Simulation summary

We ran DFT-r2SCAN on Mg5Cu2Ga5 (space group C2/m) and found that its interband part of Im ε(ω) at a photon energy of 0.5 eV is 98, its interband part of Im ε(ω) at a photon energy of 0.75 eV is 54, its interband part of Im ε(ω) at a photon energy of 1 eV is 37, its interband part of Im ε(ω) at a photon energy of 1.25 eV is 32, its interband part of Im ε(ω) at a photon energy of 1.5 eV is 32 and its interband part of Im ε(ω) at a photon energy of 2 eV is 22. We ran DFT-r2SCAN on LaY2Cu2Ga2 (space group R-3m) and found that its interband part of Im ε(ω) at a photon energy of 0.5 eV is 37, its interband part of Im ε(ω) at a photon energy of 0.75 eV is 23, its interband part of Im ε(ω) at a photon energy of 1 eV is 30, its interband part of Im ε(ω) at a photon energy of 1.25 eV is 31, its interband part of Im ε(ω) at a photon energy of 1.5 eV is 23 and its interband part of Im ε(ω) at a photon energy of 2 eV is 20. When MnCoB2 (space group Amm2) is calculated with DFT-r2SCAN, the interband part of Im ε(ω) at a photon energy of 0.5 eV is 27, the interband part of Im ε(ω) at a photon energy of 0.75 eV is 32, the interband part of Im ε(ω) at a photon energy of 1 eV is 26, the interband part of Im ε(ω) at a photon energy of 1.25 eV is 22, the interband part of Im ε(ω) at a photon energy of 1.5 eV is 20 and the interband part of Im ε(ω) at a photon energy of 2 eV is 20. We ran DFT-r2SCAN on U2Co3Si (space group P63/mmc) and found that its interband part of Im ε(ω) at a photon energy of 0.5 eV is 55, its interband part of Im ε(ω) at a photon energy of 0.75 eV is 45, its interband part of Im ε(ω) at a photon energy of 1 eV is 50, its interband part of Im ε(ω) at a photon energy of 1.25 eV is 46, its interband part of Im ε(ω) at a photon energy of 1.5 eV is 42 and its interband part of Im ε(ω) at a photon energy of 2 eV is 38. When Pd8SiTe2 (space group C2/m) is calculated with DFT-r2SCAN, the interband part of Im ε(ω) at a photon energy of 0.5 eV is 73, the interband part of Im ε(ω) at a photon energy of 0.75 eV is 44, the interband part of Im ε(ω) at a photon energy of 1 eV is 31, the interband part of Im ε(ω) at a photon energy of 1.25 eV is 26, the interband part of Im ε(ω) at a photon energy of 1.5 eV is 23 and the interband part of Im ε(ω) at a photon energy of 2 eV is 17. When Nb9Pt4Ga (space group I4/mcm) is calculated with DFT-r2SCAN, the interband part of Im ε(ω) at a photon energy of 3 eV is 19 and the interband part of Im ε(ω) at a photon energy of 5 eV is 12. When Au4ZnSn (space group P2/m) is calculated with DFT-r2SCAN, the interband part of Im ε(ω) at a photon energy of 3 eV is 8.8 and the interband part of Im ε(ω) at a photon energy of 5 eV is 4.7. When Y2NiZnC (space group P4/mmm) is calculated with DFT-r2SCAN, the interband part of Im ε(ω) at a photon energy of 0.5 eV is 83, the interband part of Im ε(ω) at a photon energy of 0.75 eV is 31, the interband part of Im ε(ω) at a photon energy of 1 eV is 14, the interband part of Im ε(ω) at a photon energy of 1.25 eV is 11, the interband part of Im ε(ω) at a photon energy of 1.5 eV is 12 and the interband part of Im ε(ω) at a photon energy of 2 eV is 15. We ran DFT-r2SCAN on Ni3Cu2 (space group R-3m) and found that its interband part of Im ε(ω) at a photon energy of 0.5 eV is 64, its interband part of Im ε(ω) at a photon energy of 0.75 eV is 41, its interband part of Im ε(ω) at a photon energy of 1 eV is 30, its interband part of Im ε(ω) at a photon energy of 1.25 eV is 27, its interband part of Im ε(ω) at a photon energy of 1.5 eV is 23 and its interband part of Im ε(ω) at a photon energy of 2 eV is 18. When SrNiIrZn (space group R3m) is calculated with DFT-r2SCAN, the interband part of Im ε(ω) at a photon energy of 0.5 eV is 22, the interband part of Im ε(ω) at a photon energy of 0.75 eV is 47, the interband part of Im ε(ω) at a photon energy of 1 eV is 36, the interband part of Im ε(ω) at a photon energy of 1.25 eV is 21, the interband part of Im ε(ω) at a photon energy of 1.5 eV is 16 and the interband part of Im ε(ω) at a photon energy of 2 eV is 12. When LaY2Zn4Si4 (space group Immm) is calculated with DFT-r2SCAN, the interband part of Im ε(ω) at a photon energy of 0.5 eV is 18, the interband part of Im ε(ω) at a photon energy of 0.75 eV is 18, the interband part of Im ε(ω) at a photon energy of 1 eV is 24, the interband part of Im ε(ω) at a photon energy of 1.25 eV is 30, the interband part of Im ε(ω) at a photon energy of 1.5 eV is 28 and the interband part of Im ε(ω) at a photon energy of 2 eV is 18. When TiTaCrRh (space group P4mm) is calculated with DFT-r2SCAN, the interband part of Im ε(ω) at a photon energy of 0.5 eV is 85, the interband part of Im ε(ω) at a photon energy of 0.75 eV is 74, the interband part of Im ε(ω) at a photon energy of 1 eV is 54, the interband part of Im ε(ω) at a photon energy of 1.25 eV is 41, the interband part of Im ε(ω) at a photon energy of 1.5 eV is 35 and the interband part of Im ε(ω) at a photon energy of 2 eV is 33. When ScAu2Al2 (space group P4/nmm) is calculated with DFT-r2SCAN, the interband part of Im ε(ω) at a photon energy of 3 eV is 15 and the interband part of Im ε(ω) at a photon energy of 5 eV is 6.4. We ran DFT-r2SCAN on BaScGa2 (space group P4/mmm) and found that its interband part of Im ε(ω) at a photon energy of 0.5 eV is 21, its interband part of Im ε(ω) at a photon energy of 0.75 eV is 13, its interband part of Im ε(ω) at a photon energy of 1 eV is 14, its interband part of Im ε(ω) at a photon energy of 1.25 eV is 16, its interband part of Im ε(ω) at a photon energy of 1.5 eV is 21 and its interband part of Im ε(ω) at a photon energy of 2 eV is 23. We ran DFT-r2SCAN on Y2Pd3GaSn4 (space group P-4m2) and found that its interband part of Im ε(ω) at a photon energy of 3 eV is 15 and its interband part of Im ε(ω) at a photon energy of 5 eV is 7.7. When Ta2Cr3B4 (space group P21/c) is calculated with DFT-r2SCAN, the interband part of Im ε(ω) at a photon energy of 3 eV is 16 and the interband part of Im ε(ω) at a photon energy of 5 eV is 13. We ran DFT-r2SCAN on ScPd2In3 (space group Pmc21) and found that its interband part of Im ε(ω) at a photon energy of 0.5 eV is 64, its interband part of Im ε(ω) at a photon energy of 0.75 eV is 56, its interband part of Im ε(ω) at a photon energy of 1 eV is 51, its interband part of Im ε(ω) at a photon energy of 1.25 eV is 44, its interband part of Im ε(ω) at a photon energy of 1.5 eV is 39 and its interband part of Im ε(ω) at a photon energy of 2 eV is 25. We ran DFT-r2SCAN on Sc3Hf3TaN8 (space group R-3m) and found that its interband part of Im ε(ω) at a photon energy of 0.5 eV is 2.6, its interband part of Im ε(ω) at a photon energy of 0.75 eV is 1.0, its interband part of Im ε(ω) at a photon energy of 1 eV is 4.6, its interband part of Im ε(ω) at a photon energy of 1.25 eV is 3.1, its interband part of Im ε(ω) at a photon energy of 1.5 eV is 1.2 and its interband part of Im ε(ω) at a photon energy of 2 eV is 0.45. We ran DFT-r2SCAN on YMg14Al (space group Amm2) and found that its interband part of Im ε(ω) at a photon energy of 0.5 eV is 179, its interband part of Im ε(ω) at a photon energy of 0.75 eV is 114, its interband part of Im ε(ω) at a photon energy of 1 eV is 74, its interband part of Im ε(ω) at a photon energy of 1.25 eV is 48, its interband part of Im ε(ω) at a photon energy of 1.5 eV is 28 and its interband part of Im ε(ω) at a photon energy of 2 eV is 14. When CaAuAl3 (space group I4mm) is calculated with DFT-r2SCAN, the interband part of Im ε(ω) at a photon energy of 3 eV is 16 and the interband part of Im ε(ω) at a photon energy of 5 eV is 4.0. When Ba2Mg6Zn3 (space group P-62m) is calculated with DFT-r2SCAN, the interband part of Im ε(ω) at a photon energy of 0.5 eV is 99, the interband part of Im ε(ω) at a photon energy of 0.75 eV is 57, the interband part of Im ε(ω) at a photon energy of 1 eV is 41, the interband part of Im ε(ω) at a photon energy of 1.25 eV is 29, the interband part of Im ε(ω) at a photon energy of 1.5 eV is 17 and the interband part of Im ε(ω) at a photon energy of 2 eV is 7.7. When Hf5N4 (space group R-3m) is calculated with DFT-r2SCAN, the interband part of Im ε(ω) at a photon energy of 0.5 eV is 104, the interband part of Im ε(ω) at a photon energy of 0.75 eV is 77, the interband part of Im ε(ω) at a photon energy of 1 eV is 60, the interband part of Im ε(ω) at a photon energy of 1.25 eV is 36, the interband part of Im ε(ω) at a photon energy of 1.5 eV is 28 and the interband part of Im ε(ω) at a photon energy of 2 eV is 14. When Ca2Ni2Zn15 (space group R-3m) is calculated with DFT-r2SCAN, the interband part of Im ε(ω) at a photon energy of 3 eV is 11 and the interband part of Im ε(ω) at a photon energy of 5 eV is 5.5. We ran DFT-r2SCAN on HfTiCSe (space group P-3m1) and found that its interband part of Im ε(ω) at a photon energy of 0.5 eV is 49, its interband part of Im ε(ω) at a photon energy of 0.75 eV is 41, its interband part of Im ε(ω) at a photon energy of 1 eV is 34, its interband part of Im ε(ω) at a photon energy of 1.25 eV is 27, its interband part of Im ε(ω) at a photon energy of 1.5 eV is 22 and its interband part of Im ε(ω) at a photon energy of 2 eV is 12. When Hf3Pd (space group Cmcm) is calculated with DFT-r2SCAN, the interband part of Im ε(ω) at a photon energy of 3 eV is 15 and the interband part of Im ε(ω) at a photon energy of 5 eV is 8.8. When Ti2Ni2Ag (space group P4/mbm) is calculated with DFT-r2SCAN, the interband part of Im ε(ω) at a photon energy of 0.5 eV is 62, the interband part of Im ε(ω) at a photon energy of 0.75 eV is 49, the interband part of Im ε(ω) at a photon energy of 1 eV is 33, the interband part of Im ε(ω) at a photon energy of 1.25 eV is 21, the interband part of Im ε(ω) at a photon energy of 1.5 eV is 23 and the interband part of Im ε(ω) at a photon energy of 2 eV is 24. When Ti5MoIr6 (space group Immm) is calculated with DFT-r2SCAN, the interband part of Im ε(ω) at a photon energy of 0.5 eV is 25, the interband part of Im ε(ω) at a photon energy of 0.75 eV is 21, the interband part of Im ε(ω) at a photon energy of 1 eV is 20, the interband part of Im ε(ω) at a photon energy of 1.25 eV is 24, the interband part of Im ε(ω) at a photon energy of 1.5 eV is 36 and the interband part of Im ε(ω) at a photon energy of 2 eV is 37. We ran r2SCAN+rVV10 on Sr6Pd2Cu (space group C2/m) and found that its interband part of Im ε(ω) at a photon energy of 0.5 eV is 32, its interband part of Im ε(ω) at a photon energy of 0.75 eV is 29, its interband part of Im ε(ω) at a photon energy of 1 eV is 24, its interband part of Im ε(ω) at a photon energy of 1.25 eV is 22, its interband part of Im ε(ω) at a photon energy of 1.5 eV is 17 and its interband part of Im ε(ω) at a photon energy of 2 eV is 6.1. When Y2Ni3Ge (space group P63/mmc) is calculated with DFT-r2SCAN, the interband part of Im ε(ω) at a photon energy of 0.5 eV is 52, the interband part of Im ε(ω) at a photon energy of 0.75 eV is 42, the interband part of Im ε(ω) at a photon energy of 1 eV is 33, the interband part of Im ε(ω) at a photon energy of 1.25 eV is 33, the interband part of Im ε(ω) at a photon energy of 1.5 eV is 28 and the interband part of Im ε(ω) at a photon energy of 2 eV is 23. We ran DFT-r2SCAN on FeRh3Zn2 (space group P4/mmm) and found that its interband part of Im ε(ω) at a photon energy of 3 eV is 15 and its interband part of Im ε(ω) at a photon energy of 5 eV is 5.3. We ran DFT-r2SCAN on SrPdSn (space group C2/m) and found that its interband part of Im ε(ω) at a photon energy of 0.5 eV is 24, its interband part of Im ε(ω) at a photon energy of 0.75 eV is 28, its interband part of Im ε(ω) at a photon energy of 1 eV is 30, its interband part of Im ε(ω) at a photon energy of 1.25 eV is 27, its interband part of Im ε(ω) at a photon energy of 1.5 eV is 19 and its interband part of Im ε(ω) at a photon energy of 2 eV is 11. When ThNi2P2 (space group P4/nmm) is calculated with DFT-r2SCAN, the interband part of Im ε(ω) at a photon energy of 3 eV is 14 and the interband part of Im ε(ω) at a photon energy of 5 eV is 12.